GaZnZr (C2/m, #12); BEEF-vdW; electronic density of states near the Fermi level (within about 0.2 eV): 0.358 states/eV per atom
Ba3MgAg2 (P4/mmm); r2SCAN+SOC; electronic density of states near the Fermi level (within about 0.2 eV): 0.972 states/eV per atom
PbSi7 (P3m1); HSE06; electronic density of states near the Fermi level (within about 0.2 eV): 0.115 states/eV per atom
Zn3Mo (Pmm2, #25); WC; electronic density of states near the Fermi level (within about 0.2 eV): 0.383 states/eV per atom; average band velocity magnitude at EF: 4.301 10⁵ m/s
RhHf3 (Fm-3m, #225), on the lattice of Nb3Rh; HISS; electronic density of states near the Fermi level (within about 0.2 eV): 0.865 states/eV per atom; average band velocity magnitude at EF: 5.186 10⁵ m/s
beta-MoB, +0.5% biaxial strain in the (010) plane; HSE06; electronic density of states near the Fermi level (within about 0.2 eV): 0.339 states/eV per atom; average band velocity magnitude at EF: 7.445 10⁵ m/s; strain energy: 0.912 meV/atom; average in-plane normal stress (+ tensile, − compressive): 3.113 GPa
PbInCuTe3Se (P1, #1); r2SCAN; electronic density of states near the Fermi level (within about 0.2 eV): 0.182 states/eV per atom
Y3As2Bi (P-3m1); LDA; electronic density of states near the Fermi level (within about 0.2 eV): 0.206 states/eV per atom
Pd2CoSi6 (P-3m1, #164); PBEsol; electronic density of states near the Fermi level (within about 0.2 eV): 0.195 states/eV per atom
Sn2S2SeTe (P3m1, #156); vdW-DF-cx; electronic density of states near the Fermi level (within about 0.2 eV): 0.248 states/eV per atom
Ir3Sr2Ge (R-3m, #166); HISS; electronic density of states near the Fermi level (within about 0.2 eV): 0.414 states/eV per atom
CuRhLa2C (P4/mmm, #123), on the lattice of La2RhAuC; PBEsol; electronic density of states near the Fermi level (within about 0.2 eV): 0.479 states/eV per atom; Drude plasma energy ħω_p averaged over directions: 3.864 eV; in-plane Drude plasma frequency: 3.661 eV; Drude ħω_p (c-axis component): 4.239 eV; bulk resistivity × MFP, directional mean: 18.26 10⁻¹⁶ Ω m²; ρλ figure of merit for basal-plane transport: 19.70 10⁻¹⁶ Ω m²
Al4NbTi3 (C2/m, #12); r2SCAN; electronic density of states near the Fermi level (within about 0.2 eV): 0.655 states/eV per atom
VNbTa2N4 (P4mm, #99); vdW-DF3-opt2 (remark: not the ground state; doubtful); electronic density of states near the Fermi level (within about 0.2 eV): 0.574 states/eV per atom
ZnRh5 (P4/mmm, #123), +0.8% biaxial strain in the (001) plane; rVV10; electronic density of states near the Fermi level (within about 0.2 eV): 1.417 states/eV per atom; strain energy: 1.630 meV/atom; average in-plane normal stress (+ tensile, − compressive): 2.141 GPa
PtAuSrSi2 (I-4m2, #119), on the lattice of SrAuCuSi2; r2SCAN+SOC; electronic density of states near the Fermi level (within about 0.2 eV): 0.448 states/eV per atom
Mo2Ta5 (R-3m, #166); HSE06; electronic density of states near the Fermi level (within about 0.2 eV): 0.711 states/eV per atom
Cu2LaSrP2 (P-3m1, #164), on the lattice of SrLaPt2P2; LDA; electronic density of states near the Fermi level (within about 0.2 eV): 0.362 states/eV per atom
ordered HfSe0.5S0.5 (Imma, #74); HSE06; electronic density of states near the Fermi level (within about 0.2 eV): 0.242 states/eV per atom; isotropic shear modulus μ (Hill approximation): 75.25 GPa; aggregate Young's modulus Y (VRH): 185.0 GPa; Poisson's ratio from the Hill-averaged bulk and shear moduli: 0.230; longitudinal wave speed cL in a polycrystal: 4.536 km/s; transverse sound velocity vt of the polycrystalline aggregate: 2.687 km/s
RhAg4 (I4/m), +2.4% uniaxial strain along [001]; PBEsol; electronic density of states near the Fermi level (within about 0.2 eV): 0.483 states/eV per atom; strain energy: 2.324 meV/atom; uniaxial tensile stress (negative in compression): 2.045 GPa
Al2GaCo (Cmcm, #63); r2SCAN+rVV10; electronic density of states near the Fermi level (within about 0.2 eV): 0.363 states/eV per atom
AgRuMo5Ti (Pmm2, #25); rev-vdW-DF2; electronic density of states near the Fermi level (within about 0.2 eV): 0.945 states/eV per atom
LaCuMg (P-62m, #189); HSEsol+SOC; electronic density of states near the Fermi level (within about 0.2 eV): 0.646 states/eV per atom
TaHfN (P3m1, #156), on the lattice of HfZrN; MS2; electronic density of states near the Fermi level (within about 0.2 eV): 0.251 states/eV per atom; average band velocity magnitude at EF: 4.301 10⁵ m/s